At the r2SCAN+rVV10 level, r-TiO₂ (rutile phase) (P42/mnm phase, (001) film epitaxially constrained to the RhO₂ lattice, ideal rutile frame with a ≤ b) (remark: this method missed its lab check; r2SCAN+rVV10 missed a lab check of how strain shifts anatase's soft mode; undoped rutile TiO2 comes out much too soft) shows a soft TO mode frequency for E ∥ a of 146 cm⁻¹, a wavenumber of the soft transverse optical phonon polarised along b of 146 cm⁻¹, an ω_soft (E ∥ c) of 141 cm⁻¹, a soft-mode fraction of the ionic dielectric constant along a of 0.96, a soft-mode fraction of the ionic dielectric tensor component ε_ion,bb of 0.96 and a fractional soft-mode contribution to ε_ion along c of 1.
At the DFT-LDA level, anatase-structured TiO₂–SiO₂ ordered as a (001) superlattice (1/1 cation monolayers per period, unstressed, I-4m2 phase, axes as in the undistorted anatase cell, a ≤ b) (remark: the same calculation in r2SCAN+rVV10 missed its lab check) shows a soft TO mode frequency for E ∥ a of 395 cm⁻¹, a wavenumber of the soft transverse optical phonon polarised along b of 395 cm⁻¹, an ω_soft (E ∥ c) of 473 cm⁻¹, a soft-mode fraction of the ionic dielectric constant along a of 0.21, a soft-mode fraction of the ionic dielectric tensor component ε_ion,bb of 0.21 and a fractional soft-mode contribution to ε_ion along c of 0.62.
At the DFT-LDA level, rutile TiO2 with 2 Al for Ti and 1 O vacancy in 8 formula units (lowest arrangement found, (001) film at -2% biaxial strain, space group Cm, the ideal rutile cell's axes a ≤ b) (remark: the same calculation in r2SCAN+rVV10 missed its lab check; r2SCAN+rVV10 missed a lab check of how strain shifts anatase's soft mode; undoped rutile TiO2 comes out much too soft) shows a soft TO mode frequency for E ∥ a of 113 cm⁻¹, a wavenumber of the soft transverse optical phonon polarised along b of 113 cm⁻¹, an ω_soft (E ∥ c) of 151 cm⁻¹, a soft-mode fraction of the ionic dielectric constant along a of 0.12, a soft-mode fraction of the ionic dielectric tensor component ε_ion,bb of 0.12 and a fractional soft-mode contribution to ε_ion along c of 0.54.
At the r2SCAN+rVV10 level, perovskite CaTiO3 with 1 Mg for Ti and 2 Ta for Ti in 8 formula units (lowest arrangement found, stress-free, space group P1, pseudocubic axes a ≤ b ≤ c) (remark: this method missed its lab check; the cell is polar, so this may be a frozen ferroelectric's response) shows a soft TO mode frequency for E ∥ a of 83 cm⁻¹, a wavenumber of the soft transverse optical phonon polarised along b of 74 cm⁻¹, an ω_soft (E ∥ c) of 133 cm⁻¹, a soft-mode fraction of the ionic dielectric constant along a of 0.15, a soft-mode fraction of the ionic dielectric tensor component ε_ion,bb of 0.41 and a fractional soft-mode contribution to ε_ion along c of 0.20.
At the r2SCAN+rVV10 level, a (101) superlattice of rutile TiO2 and HfO2 (2 and 1 cation planes in turn, stress-free, space group P21/c, the ideal rutile cell's axes) (remark: this method missed its lab check; the rutile cell can't hold a distortion that may lower it; undoped rutile TiO2 comes out much too soft) shows a soft TO mode frequency for E ∥ a of 67 cm⁻¹, a wavenumber of the soft transverse optical phonon polarised along b of 58 cm⁻¹, an ω_soft (E ∥ c) of 67 cm⁻¹, a soft-mode fraction of the ionic dielectric constant along a of 0.35, a soft-mode fraction of the ionic dielectric tensor component ε_ion,bb of 0.58 and a fractional soft-mode contribution to ε_ion along c of 0.49.
At the DFT-LDA level, anatase TiO2 with 2 Sc for Ti and 1 W for Ti in 16 formula units (lowest arrangement found, stress-free, space group P-4m2, the ideal anatase cell's axes a ≤ b) (remark: the same calculation in r2SCAN+rVV10 missed its lab check; functionals give different space groups) shows a soft TO mode frequency for E ∥ a of 77 cm⁻¹, a wavenumber of the soft transverse optical phonon polarised along b of 77 cm⁻¹, an ω_soft (E ∥ c) of 347 cm⁻¹, a soft-mode fraction of the ionic dielectric constant along a of 0.16, a soft-mode fraction of the ionic dielectric tensor component ε_ion,bb of 0.16 and a fractional soft-mode contribution to ε_ion along c of 0.54.
According to GGA-PBEsol, NaCl-type MgO with 1 Be substituted for Mg per 16 formula units (+1% biaxial strain in the (001) film plane, Cm symmetry, axes of the pseudocubic cell with a ≤ b) (remark: the same calculation in r2SCAN+rVV10 missed its lab check; r2SCAN+rVV10 missed a lab check of how strain shifts anatase's soft mode) has a soft TO mode frequency for E ∥ a of 357 cm⁻¹, a wavenumber of the soft transverse optical phonon polarised along b of 357 cm⁻¹, an ω_soft (E ∥ c) of 392 cm⁻¹, a soft-mode fraction of the ionic dielectric constant along a of 0.14, a soft-mode fraction of the ionic dielectric tensor component ε_ion,bb of 0.14 and a fractional soft-mode contribution to ε_ion along c of 0.12.
At the DFT-LDA level, anatase TiO2 with 1 Mg for Ti and 1 O vacancy in 16 formula units (lowest arrangement found, stress-free, space group Pm, the ideal anatase cell's axes a ≤ b) (remark: the same calculation in r2SCAN+rVV10 missed its lab check; the cell is polar, so this may be a frozen ferroelectric's response) shows a soft TO mode frequency for E ∥ a of 200 cm⁻¹, a wavenumber of the soft transverse optical phonon polarised along b of 253 cm⁻¹, an ω_soft (E ∥ c) of 327 cm⁻¹, a soft-mode fraction of the ionic dielectric constant along a of 0.18, a soft-mode fraction of the ionic dielectric tensor component ε_ion,bb of 0.34 and a fractional soft-mode contribution to ε_ion along c of 0.19.
At the DFT-LDA level, LaLuO₃ with the perovskite structure ((001)-oriented film under -2% biaxial strain, space group P21/m, pseudocubic setting with a ≤ b) (remark: the same calculation in r2SCAN+rVV10 missed its lab check; r2SCAN+rVV10 missed a lab check of how strain shifts anatase's soft mode) shows a soft TO mode frequency for E ∥ a of 138 cm⁻¹, a wavenumber of the soft transverse optical phonon polarised along b of 72 cm⁻¹, an ω_soft (E ∥ c) of 78 cm⁻¹, a soft-mode fraction of the ionic dielectric constant along a of 0.18, a soft-mode fraction of the ionic dielectric tensor component ε_ion,bb of 0.21 and a fractional soft-mode contribution to ε_ion along c of 0.16.
At the GGA-PBEsol level, rutile TiO2 with 1 Al for Ti and 1 interstitial H in 8 formula units (lowest arrangement found, (101) film clamped to the lattice of SnO2, space group P1, the ideal rutile cell's axes) (remark: the same calculation in r2SCAN+rVV10 missed its lab check; for one orientation of the dopants; the cell is polar, so this may be a frozen ferroelectric's response; r2SCAN+rVV10 missed a lab check of how strain shifts anatase's soft mode; undoped rutile TiO2 comes out much too soft) shows a soft TO mode frequency for E ∥ a of 51 cm⁻¹, a wavenumber of the soft transverse optical phonon polarised along b of 51 cm⁻¹, an ω_soft (E ∥ c) of 51 cm⁻¹, a soft-mode fraction of the ionic dielectric constant along a of 0.55, a soft-mode fraction of the ionic dielectric tensor component ε_ion,bb of 0.56 and a fractional soft-mode contribution to ε_ion along c of 0.33.
According to GGA-PBEsol, rutile TiO2 with 1 Be for Ti and 2 interstitial H in 8 formula units (lowest arrangement found, stress-free, space group P1, the ideal rutile cell's axes a ≤ b) (remark: the same calculation in r2SCAN+rVV10 missed its lab check; the rutile cell is partly reconstructed; the cell is polar, so this may be a frozen ferroelectric's response; undoped rutile TiO2 comes out much too soft) has a soft TO mode frequency for E ∥ a of 151 cm⁻¹, a wavenumber of the soft transverse optical phonon polarised along b of 86 cm⁻¹, an ω_soft (E ∥ c) of 165 cm⁻¹, a soft-mode fraction of the ionic dielectric constant along a of 0.11, a soft-mode fraction of the ionic dielectric tensor component ε_ion,bb of 0.24 and a fractional soft-mode contribution to ε_ion along c of 0.20.
According to r2SCAN+rVV10, rutile-phase TiO₂ containing 4 Al in place of Ti and 2 vacant O sites per 8 formula units (most stable configuration found, cell and ions fully relaxed, P1 symmetry, ideal rutile axes (a ≤ b)) (remark: this method missed its lab check; the rutile cell is probably only metastable; undoped rutile TiO2 comes out much too soft) has a soft TO mode frequency for E ∥ a of 134 cm⁻¹, a wavenumber of the soft transverse optical phonon polarised along b of 119 cm⁻¹, an ω_soft (E ∥ c) of 395 cm⁻¹, a soft-mode fraction of the ionic dielectric constant along a of 0.18, a soft-mode fraction of the ionic dielectric tensor component ε_ion,bb of 0.27 and a fractional soft-mode contribution to ε_ion along c of 0.20.